## Si(111) with a single hydrogen atom chemisorbed on each first-layer silicon atom, etch step (*Si)SiBr3 + HCl(g) → *SiH + SiBr3Cl(g) (HCl breaking the last Si-Si back bond), 1.15 nm² surface cell
transition-state theory on HSE06-D3(BJ)//r2SCAN+rVV10 results
remark: r2SCAN+rVV10 missed its lab check on barriers
common logarithm of the rate in s⁻¹ per empty site for crossing the barrier from the gas at 1 Torr and 25 °C: -32.6
common logarithm of the rate in s⁻¹ per empty site for crossing the barrier from the gas at 1 Torr and 250 °C: -17.4
common logarithm of the rate in s⁻¹ per empty site for crossing the barrier from the gas at 1 Torr and 600 °C: -9.2
log10 of the rate constant in s⁻¹ for reaction from the adsorbed state at 25 °C: -27.4
log10 of the rate constant in s⁻¹ for reaction from the adsorbed state at 250 °C: -10.7

## α-cristobalite SiO2(101) slab terminated by 4.9 single Si–OH groups per nm² of surface, etch step (*O)2SiF2 + CH2F2(g) → (*O)SiF3 + *OCH2F (CH2F2 breaking the Si-O back bond; once the site has reacted with 1 HF), 1.63 nm² surface cell
transition-state theory on rev-vdW-DF2//r2SCAN+rVV10 results
remark: r2SCAN+rVV10 missed its lab check on barriers
common logarithm of the rate in s⁻¹ per empty site for crossing the barrier from the gas at 1 Torr and 25 °C: -31.4
common logarithm of the rate in s⁻¹ per empty site for crossing the barrier from the gas at 1 Torr and 250 °C: -17.4
common logarithm of the rate in s⁻¹ per empty site for crossing the barrier from the gas at 1 Torr and 600 °C: -9.6
log10 of the rate constant in s⁻¹ for reaction from the adsorbed state at 25 °C: -24.9
log10 of the rate constant in s⁻¹ for reaction from the adsorbed state at 250 °C: -9.4
log10 of the rate constant in s⁻¹ for reaction from the adsorbed state at 600 °C: -1.0

## (2×1) phase of Cl-covered Si(001), reaction H2(g) + Cl* → H* + HCl(g) (exchange with a surface group; the two bonds swap partners) at a surface Ge atom next to Ge, 2.36 nm² surface cell
transition-state theory on r2SCAN+rVV10 results
remark: not checked against measurements
lg(r/s⁻¹) per free surface site, gas → TS, 1 Torr, 400 °C: -9.3
lg(r/s⁻¹) per free surface site, gas → TS, 1 Torr, 600 °C: -6.2
lg(r/s⁻¹) per free surface site, gas → TS, 1 Torr, 800 °C: -4.2
lg(r/s⁻¹) per free surface site, gas → TS, 1 Torr, 1000 °C: -2.9